{"compound": "TiB2/diamond(110) interface", "method": "r²SCAN", "areal energy density of the interface [J/m²]": 3.90}
{"compound": "V2Ga5/AlGaN2(000-1) interface", "method": "r²SCAN", "areal energy density of the interface [J/m²]": 1.58}
{"compound": "Sc3Si5/Si(111) interface, with segregated N", "method": "r²SCAN", "areal energy density of the interface [J/m²]": 0.18}
{"compound": "ScNiSi/GaN(000-1) interface", "method": "r²SCAN", "areal energy density of the interface [J/m²]": 1.23}
{"compound": "OsB2 on SiGe(110)", "method": "r²SCAN", "areal energy density of the interface [J/m²]": 1.15}
{"compound": "YSe on Si(111)", "method": "r²SCAN", "areal energy density of the interface [J/m²]": 0.33}
{"compound": "MoSi2/GaP(110) interface", "method": "r²SCAN", "areal energy density of the interface [J/m²]": 1.87}
{"compound": "CaAu5/InAlAs2(001) interface", "method": "r²SCAN", "areal energy density of the interface [J/m²]": 0.25}
{"compound": "Sn/GaN(10-10) interface", "method": "r²SCAN", "areal energy density of the interface [J/m²]": 1.38}
{"compound": "Y/InGaP2(001) interface", "method": "r²SCAN", "areal energy density of the interface [J/m²]": -3.62}
{"compound": "Ti2In5/Si(111) interface", "method": "r²SCAN", "areal energy density of the interface [J/m²]": 0.86}
{"compound": "Ti3Sb/AlN(10-10) interface", "method": "r²SCAN", "areal energy density of the interface [J/m²]": 1.44}
{"compound": "Ti5Si3 on CdS(0001)", "method": "r²SCAN", "areal energy density of the interface [J/m²]": -0.37}
{"compound": "NbB/GaAs(100) interface", "method": "r²SCAN", "areal energy density of the interface [J/m²]": 1.55}
{"compound": "ZrCu5/SiGe(110) interface", "method": "r²SCAN", "areal energy density of the interface [J/m²]": 0.40}
{"compound": "LaTe/β-Ga2O3(001) interface", "method": "r²SCAN", "areal energy density of the interface [J/m²]": -2.48}
{"compound": "ZrCr2/Ge(110) interface", "method": "r²SCAN", "areal energy density of the interface [J/m²]": -0.17}
{"compound": "Ti3Rh5/CdTe(110) interface", "method": "r²SCAN", "areal energy density of the interface [J/m²]": 1.12}
{"compound": "VIr/6H-SiC(0001) interface", "method": "r²SCAN", "areal energy density of the interface [J/m²]": 1.07}
{"compound": "Mo2C/ZnSe(110) interface", "method": "r²SCAN", "areal energy density of the interface [J/m²]": 1.90}
{"compound": "NbPtSi on GaAs(001)", "method": "r²SCAN", "areal energy density of the interface [J/m²]": 1.42}
{"compound": "MgEr/O-terminated diamond(100) interface", "method": "r²SCAN", "areal energy density of the interface [J/m²]": -7.78}
{"compound": "Pd3P/GaN(0001) interface", "method": "r²SCAN", "areal energy density of the interface [J/m²]": 1.29}
{"compound": "Zr3Au/InAlP2(001) interface", "method": "r²SCAN", "areal energy density of the interface [J/m²]": -0.60}